Crystal & Symmetry & System & Functional & Remark & Result \\
\hline
Q³ α-cristobalite SiO2(101) surface (4.9 SiOH nm⁻²) & - & band of the O-H stretch of OH bonded to Si (one mode per cell) at the reacting site after the step O-HfCl3* + H2 → O-HfHCl2* + HCl (earlier: HfCl4 binds at O-H and loses Cl as HCl), in-plane cell area of 1.6 nm² & HSE06-D3(BJ) & the product may have lower forms & mean bond distance of the stretching bonds 0.959 Å \\
product complex of the vapor-phase ligand redistribution IrF6 + Ga(CH3)3 → Ir(CH3)F5 + Ga(CH3)2F & - & quartet state & r2SCAN-D4//ωB97X-D3(BJ) & not checked against measurements; strong spin-orbit coupling is left out & enthalpy relative to the separated reactants at 298 K -284.2 kJ mol⁻¹ \\
interstitial H near the HfO2–GaAs(001) interface (Ga-terminated GaAs) & - & 2.5 Å into the GaAs from interface 2, the lower cation-terminated (001) face of GaAs against HfO2, bonded to 1 As at charge +1, bonded to 1 Ga at charge -1 & HSE06 & one site in one model; a metastable level; this method missed its lab check & thermodynamic charge-state transition energy (+1/0) from the valence band top of GaAs 1.20 eV; (+1/0) charge transition level below the CBM of GaAs 0.05 eV; thermodynamic charge-state transition energy (+1/0) measured from the valence band top of amorphous HfO2 3.41 eV; separation between the amorphous HfO2 conduction-band edge and the +1/0 trap level, E_C − E_t 2.15 eV; thermodynamic charge-state transition energy (0/-1) from the valence band top of GaAs 0.25 eV; (0/-1) charge transition level below the CBM of GaAs 1.00 eV \\
W(110) at a terrace loading of 0.9 Cl/nm² & - & etch step *WO + *Cl → WOCl(g) (the W is an adatom, and takes Cl from the terrace), surface area of 1.13 nm² per cell & r2SCAN+rVV10 & not checked against measurements & surface reaction energy before product desorption -0.57 eV \\
tetragonal SnO2 (P42/mnm) with 2.08% of the O atoms replaced by I (1.1×10²¹ cm⁻³) & - & periodic array of neutral dopants, undoped r2SCAN lattice, site symmetry m, no SOC & LAK on r2SCAN geometries & the same calculation in HSE06 missed its lab check; another form is close in energy, and other methods may prefer it & calculated dopant-induced band-gap change ΔE_g between host-derived band edges 0.174 eV \\
unpassivated (0001) face of hexagonal La2O3 & - & ordered monolayer of the phosphonic acid C6H7O3P (R-PO(OH)2 → RPO3H* + H*, R = phenyl, H* on a surface anion), areal density 3.74 nm⁻², 2-molecule supercell & rev-vdW-DF2 & not checked against measurements; protons moved, so the layer isn't quite the equation's product; includes a rearrangement of the surface & energy of reaction per attached molecule starting from the unfunctionalised substrate and the gas (negative if downhill) -3.80 eV; area-normalised energy of reaction between the uncoated substrate and the vapour (negative when exothermic) -14.2 eV/nm² \\
phosphorus diffusing along a symmetric Σ3 (111)[1-10] tilt boundary in FCC iridium & - & - & r2SCAN & this method missed its lab check & energy of substitutional P relative to the lowest-energy P configuration there 0.00 eV; relative energy of the substitutional P–vacancy pair on Ir sites, referenced to the most stable P state there 0.22 eV \\
Ga-Zn-O in the amorphous phase (Ga:Zn at. ratio 1:2) & - & O atom (bonded to 1 Ga and 3 Zn; 2.73 Å from the defect) at interstitial H (charge +1; as a hydroxyl; nearest metals Zn at 2.3 Å, Zn at 2.4 Å, Ga at 2.5 Å, Zn at 2.8 Å and Zn at 3.0 Å) & HSE06 on r2SCAN geometries & such values missed their lab check; a learned potential made the glass & ¹⁷O quadrupole coupling C_Q (eQV_zz/h) -3.24 MHz \\
hexagonal germania & - & Pt_i & HSE06 & a lower state may be missing; this method missed its lab check on levels & zero-phonon line for hole capture in charge state +1 2.87 eV; Franck-Condon shift d_FC for capture of a hole by a center of charge +1 1.73 eV; average phonon energy for hole capture in charge state +1 41 meV; Huang–Rhys factor S (lower bound, hole capture, q = +1) 41.9; classical hole capture barrier from the configuration coordinate diagram (initial charge +1) 0.19 eV; E_em (radiative h⁺ capture, initial charge +1) 1.14 eV \\
vacant N site close to the coherent, pseudomorphic Al0.5Ga0.5N/GaN(0001) interface & - & in Al0.5Ga0.5N, 6.1 Å from interface 1 (GaN (0001), Ga face, against Al0.5Ga0.5N), 2 Al + 2 Ga neighbours & HSE06 & one site in one model; a metastable level; this method missed its lab check & thermodynamic charge-state transition energy (+2/+1) from the valence band top of Al0.5Ga0.5N 0.74 eV; (+2/+1) charge transition level below the CBM of Al0.5Ga0.5N 3.41 eV \\
MgO (magnesia) & - & (Sc_Mg–B_Mg) defect complex, charge -1, Cs symmetry, local vibrational mode: the only one, mainly a stretch of O-B & r2SCAN & its lab check passed, but had no case like this & harmonic vibrational wavenumber 1096 cm-1; harmonic LVM frequency for ¹⁰B instead of ¹¹B at the defect B site 1125 cm-1; harmonic frequency ω with an O atom 1.38 Å away from the defect's B labeled as ¹⁸O instead of ¹⁶O 1069 cm-1 \\
aqueous cleavage of the Si-O bond of Si(OH)2-O in the ring Si(OH)2O(SiH2O)4 (a cluster model of SiO2) by OH⁻ with N(CH3)4⁺ & - & associative reaction path, 1 M etchant as a preformed complex, 3 added explicit waters & ωB97M-V/SMD//B3LYP-D4 & this method missed its lab check; the change with temperature is unreliable & Gibbs energy of activation at 80 °C taken as the largest increase from the reactants or any preceding minimum 66.6 kJ mol⁻¹; log10 of the reaction rate per bond in 1/s from the Eyring equation at 80 °C with the preassociated etchant complex at 1 M 3.0 \\
4H-SiC & P63mc & Al on C's site, 4H polytype, hexagonal (h) C site, charge +3, 2 unpaired electrons, Al relaxed off the site, like an interstitial beside a vacancy, no free-carrier scattering, 1e20 defects/cm³ & r2SCAN + T-matrix and Boltzmann transport & this method missed its lab check on dopants that give free carriers; leaves out scattering by the defect's spin or reorientation & average phonon-defect scattering rate at 2 THz due to the mass difference only 0.021 ns⁻¹; average phonon-defect scattering rate at 3 THz due to the mass difference only 0.11 ns⁻¹; average phonon-defect scattering rate at 4 THz due to the mass difference only 0.38 ns⁻¹; average phonon-defect scattering rate at 6 THz due to the mass difference only 2.5 ns⁻¹; average phonon-defect scattering rate at 8 THz due to the mass difference only 15 ns⁻¹; average phonon-defect scattering rate at 12 THz due to the mass difference only 11 ns⁻¹ \\
second intermediate along the reaction coordinate for W–O cleavage by H2PO4⁻ in water (WO3 modeled as a WO2(OH)-OWO2OH cluster) & - & 3 further explicit waters, etchant at 1 mol/L, a path on which the metal first binds the new group; at this point: with the bond whole and a new group other than water on the metal & ωB97M-V/SMD//B3LYP-D4 & - & W-O Wiberg bond order (bond to the leaving group) 0.86; IAO partial charge of the central W 2.05 e; leaving-oxygen IAO charge -0.81 e \\
rhombohedral LaAlO3 & R-3c & P on La's site & r2SCAN with HSE06 band edges & r2SCAN misplaces the host's 4f levels; the host's gap may be too narrow & ε(+2/0) − E_v 2.23 eV; E_c − ε(+2/0) 3.09 eV \\
Cl-covered monoclinic HfO2(-111) with 2.3 terminal (on-top) and 6.9 bridging Cl per nm² & - & one impact of a neutral 50 eV Ar atom, θ = 0° from the surface normal, impact parameter b = 0.48 Å (Cl, height 1.1 Å) and 1.72 Å (Hf, depth 0.6 Å), T_slab = 0 K, depth = 0 at the topmost host atom, negative above & r2SCAN molecular dynamics & one trajectory, not a mean & projectile nearest-neighbour distance after 0.8 fs 3.69 Å; projectile nearest-neighbour distance after 5 fs 3.05 Å; projectile nearest-neighbour distance after 9.2 fs 2.41 Å; projectile nearest-neighbour distance after 13.5 fs 1.81 Å; projectile nearest-neighbour distance after 18.6 fs 1.41 Å; projectile nearest-neighbour distance after 27.7 fs 2.20 Å \\